Calculated properties

[TASK] H_i in the interface region of HfO2 on In-terminated InAs(001), 2.1 Å into the InAs from interface 1, the upper cation-terminated (001) face of InAs against HfO2, bonded to 1 As at charge +1, bonded to 1 In at charge -1 (remark: one site in one model; one charge is only metastable; the same calculation in HSE06 missed its lab check): trap energy ET − EV for the +1/0 transition, with respect to the InAs valence band = 1.15 eV, trap energy ET − EV for the +1/-1 transition, with respect to the InAs valence band = 0.88 eV, trap energy ET − EV for the 0/-1 transition, with respect to the InAs valence band = 0.60 eV
[HSE] α-quartz SiO2 (#154), germanium–vacancy defect pair (Ge_Si–V_O), μ_tot(q = 0) = 0 μB, μ_tot(q = -1) = 1 μB (remark: the same atoms are lower as another defect; from an extrapolated curve; such values missed their lab check): ΔE_rel at q = -1, initial geometry q = 0 = 2.13 eV, Huang–Rhys factor in charge state -1, starting from the geometry of charge state 0 = 82
[HSE] wurtzite ZnO, sulfur–vacancy defect pair (S_O–V_O), charge +1, spin 1/2, about Cs symmetry, nucleus: Zn with 2 O at 1.93 Å and 1 S at 2.24 Å, with the most spin (remark: this charge is never the stable one): ⁶⁷Zn quadrupolar coupling constant CQ = 32.3 MHz, quadrupole asymmetry parameter = 0.48, spin density integrated over the atom's Voronoi cell = 0.198 electrons, l = 0 projected spin population in the atom's PAW sphere = 0.024 electrons, p-orbital spin population in the atom's PAW sphere = 0.043 electrons, d-projected spin magnetization within the atom's PAW sphere = 0.005 electrons
[r2SCAN+rVV10] Ir_2 on hydroxylated m-HfO2(-111) (2.3 terminal and 2.3 bridging OH groups per nm²), best structure found, including reacted configurations (remark: this method missed its lab check; it reacts with the surface, and a lower structure may well be missing): binding energy per atom relative to isolated adatoms (positive = bound) = 0.31 eV, energy per metal atom referenced to the bulk phase of the metal = 3.08 eV
[r2SCAN on r2SCAN+rVV10 geometries] GeSe2 glass, one HCl molecule (remark: not checked against measurements; a learned potential made the glass; in some cells the gas only turns or shifts at the saddle, or the barrier is only a lower bound for its path, or a lower path may be missing, or counted from a lower form of the glass, or the top is approximate, as no saddle converged, or one of the path's saddles is unconfirmed, so the barrier may be too low): diffusion energy barrier ΔE_diff (top of the easiest pathway through the glass, with the lowest-energy site as zero), median value for 5 cells = 0.87 eV
[rev-vdW-DF2] H monomer on bare RuAl(110) (remark: the same calculation in r2SCAN+rVV10 missed its lab check on barriers): hopping diffusion barrier E_hop along the lowest-barrier direction = 0.334 eV, surface migration energy by the hopping mechanism, second easiest direction = 0.690 eV
[ωB97M-V/SMD//B3LYP-D4] hydrolysis of the Si–Ge bond in the SiGe cluster model Si(OH)3-Ge(SiH3)3 by H2O in aqueous solution, pure water, 3 explicit water molecules added, via the associative pathway (remark: this method missed its lab check; ωB97M-V's barriers for Ge and SiGe are far above those from measured etch rates): activation free energy at 25 °C (largest rise from the reactants or any earlier minimum) = 64.6 kJ/mol, log10(k_Eyring/s⁻¹) per bond at 25 °C in pure water = 1.5
[r2SCAN+rVV10] a single Ag adatom on Mo(110) under 3% of biaxial compression (remark: this method missed its lab check on metal adatoms): Ead, free-atom reference (negative for exothermic adsorption) = -3.077 eV
[HSE06 on r2SCAN geometries] a-InGaO (In:Ga = 2:1), O atom (bonded to 4 In at 2.09 to 2.29 Å), non-defective cell, melt-quench realization 7 (remark: such values missed their lab check; a learned potential made the glass): nuclear quadrupole coupling constant C_Q of ¹⁷O = 2.90 MHz
[LAK on r2SCAN geometries] amorphous In-Ga oxide (In:Ga = 1:1), H atom (neighbours Ga at 1.55 Å (which has 3 O), In at 1.95 Å (6 O); nearest O at 2.33 and 2.38 Å) at an O vacancy with one H 3.1 Å away (charge 0; as H on metal; the missing O was bonded to 1 In and 2 Ga; the metals nearest to the vacant site are Ga at 1.9 Å, Ga at 2.2 Å, In at 2.2 Å, Ga at 2.6 Å and Ga at 3.5 Å) (remark: not checked against measurements; a learned potential made the glass; it may ionize in a larger cell; this form is never the stable one in HSE06): ¹H isotropic hyperfine coupling constant = 7.4 MHz, A_min(¹H) (hyperfine principal value of smallest magnitude) = 5.6 MHz, principal hyperfine parameter Aii of ¹H (second largest in magnitude) = 6.3 MHz, A_max(¹H) (hyperfine principal value of largest magnitude) = 10.4 MHz
[RPBE//r2SCAN+rVV10] β-Si3N4 (0001) surface with NH2 and NH densities of 6.0 and 6.0 nm⁻², respectively, reaction Ni(CO)4 → Ni(CO)3* + CO (neutral ligand's displacement), periodic surface cell, 1.50 nm² (remark: not checked against measurements): adsorption energy of the reactant before it reacts (negative values mean binding) = 0.23 eV, reaction energy after desorption of the gaseous product, relative to the separated reactants = 1.08 eV, best-site reaction energy including product desorption, from separated reactants to separated products (best of the sites found) = 0.80 eV, ΔE_rxn from the separated reactants to the adsorbed products, prior to desorption = 1.14 eV, energy cost of desorbing the gaseous product from the surface = -0.06 eV
[harmonic transition-state theory on optB88-vdW//rev-vdW-DF2] reaction Rh(cyclo[CH2CH2CHCHCH2CHCHCH])(EtCp)* → Rh(EtCp)* + cyclo[CH2CH2CHCHCH2CHCHCH]* on Rh(100) (remark: the same calculation in rev-vdW-DF2 missed its lab check on barriers; close to its periodic image, so may depend on the cell's size; the barrier may be far too high, as the path may not begin at the reactant's lowest pose; the path may not begin at the reactant's pose; DFT didn't follow the whole path; the saddle is mainly another motion than the bond's breaking): log₁₀(k_−1/s⁻¹), reverse step, per site with θ = 1 for each reacting adsorbate, T = 300 °C = 1.1